Relaxed structures from a DFT study of these cases:
- cleavage on the (100) plane of VAl3 (I4/mmm); D022 structure
- the (100) surface of VAl3 (I4/mmm); D022 structure, cut between atomic planes 1.87 Å apart, with V and Al outermost on both sides

They can include metastable forms, forms that only their symmetry keeps from distorting, and reference structures, such as a clean host or a free molecule. Many lattices were held, and may come from another functional. Learned potentials proposed many of the starting structures, and made any amorphous part.

A slab (27 Al and 9 V atoms), relaxed in r2SCAN with the first 12 atoms held:
36
Lattice="3.7419 0 0 0 8.2343 0 0 0 27.5" pbc="T T F"
Al 1.871 0 11.863
Al 0 2.059 11.863
V 1.871 4.117 11.863
Al 0 6.176 11.863
V 0 0 13.734
Al 1.871 2.059 13.734
Al 0 4.117 13.734
Al 1.871 6.176 13.734
Al 1.871 0 15.605
Al 0 2.059 15.605
V 1.871 4.117 15.605
Al 0 6.176 15.605
Al 1.871 1.969 6.189
Al 1.871 6.265 6.189
Al 0 4.117 6.295
V 0 0 6.364
Al 1.871 0 8.132
Al 0 2.065 8.085
V 1.871 4.117 8.137
Al 0 6.169 8.085
V 0 0 10.018
Al 1.871 2.055 9.986
Al 0 4.117 9.984
Al 1.871 6.179 9.986
V 0 0 17.45
Al 1.871 2.055 17.482
Al 0 4.117 17.483
Al 1.871 6.179 17.482
Al 1.871 0 19.335
V 1.871 4.117 19.331
Al 0 2.065 19.382
Al 0 6.169 19.382
V 0 0 21.103
Al 0 4.117 21.173
Al 1.871 1.969 21.279
Al 1.871 6.265 21.279

A slab (27 Al and 9 V atoms), relaxed in r2SCAN with the first 8 atoms held:
36
Lattice="3.7419 0 0 0 8.2343 0 0 0 29.3" pbc="T T F"
V 0 0 13.734
Al 1.871 2.059 13.734
Al 0 4.117 13.734
Al 1.871 6.176 13.734
Al 1.871 0 15.605
Al 0 2.059 15.605
V 1.871 4.117 15.605
Al 0 6.176 15.605
Al 1.871 2.087 6.265
Al 1.871 6.147 6.265
V 0 0 6.391
Al 1.871 0 8.139
Al 0 2.114 8.073
Al 0 6.121 8.073
V 1.871 4.117 8.168
V 0 0 10.025
Al 1.871 2.06 9.982
Al 0 4.117 9.986
Al 1.871 6.174 9.982
Al 1.871 0 11.866
Al 0 2.06 11.857
V 1.871 4.117 11.868
Al 0 6.175 11.857
V 0 0 17.466
Al 1.871 2.053 17.474
Al 0 4.117 17.483
Al 1.871 6.181 17.474
Al 1.871 0 19.335
Al 0 2.067 19.364
V 1.871 4.117 19.364
Al 0 6.168 19.364
V 0 0 21.183
Al 1.871 2.049 21.232
Al 0 4.117 21.205
Al 1.871 6.185 21.232
Al 1.871 0 22.932

A slab (27 Al and 9 V atoms), relaxed in r2SCAN with the first 8 atoms held:
36
Lattice="3.7419 0 0 0 8.2343 0 0 0 29.3" pbc="T T F"
V 0 0 13.734
Al 1.871 2.059 13.734
Al 0 4.117 13.734
Al 1.871 6.176 13.734
Al 1.871 0 15.605
Al 0 2.059 15.605
V 1.871 4.117 15.605
Al 0 6.176 15.605
Al 1.871 6.237 6.311
V 0 8.107 6.452
Al 0 2.098 8.003
Al 1.871 0.062 8.149
Al 0 6.088 8.091
V 1.871 4.12 8.199
Al 1.871 2.064 9.965
Al 0 4.101 9.987
Al 1.871 6.178 9.988
V 0 8.231 10.029
Al 1.871 0.006 11.864
Al 0 2.059 11.853
V 1.871 4.116 11.874
Al 0 6.172 11.858
V 0 0.001 17.445
Al 1.871 2.062 17.484
Al 0 4.106 17.495
Al 1.871 6.169 17.462
Al 1.871 0.014 19.289
Al 0 6.161 19.325
Al 0 2.081 19.398
V 1.871 4.107 19.401
Al 1.871 6.204 21.131
V 0 8.22 21.092
Al 1.871 1.981 21.269
Al 0 4.141 21.346
Al 1.871 8.057 22.983
Al 0 6.219 23.107

A slab (27 Al and 9 V atoms, net moment 2.4 μB), relaxed in r2SCAN with the first 12 atoms held:
36
Lattice="3.7419 0 0 0 8.2343 0 0 0 27.5" pbc="T T F"
Al 1.871 0 11.863
Al 0 2.059 11.863
V 1.871 4.117 11.863
Al 0 6.176 11.863
V 0 0 13.734
Al 1.871 2.059 13.734
Al 0 4.117 13.734
Al 1.871 6.176 13.734
Al 1.871 0 15.605
Al 0 2.059 15.605
V 1.871 4.117 15.605
Al 0 6.176 15.605
Al 1.871 2.028 6.162
Al 1.871 6.206 6.162
V 0 0 6.313
Al 0 4.117 6.266
Al 1.871 0 8.13
Al 0 2.086 8.092
V 1.871 4.117 8.139
Al 0 6.148 8.092
V 0 0 10.005
Al 1.871 2.054 9.983
Al 0 4.117 9.991
Al 1.871 6.18 9.983
V 0 0 17.464
Al 1.871 2.054 17.486
Al 0 4.117 17.478
Al 1.871 6.18 17.486
Al 1.871 0 19.339
V 1.871 4.117 19.33
Al 0 2.086 19.377
Al 0 6.148 19.377
V 0 0 21.156
Al 0 4.117 21.203
Al 1.871 2.028 21.307
Al 1.871 6.206 21.307
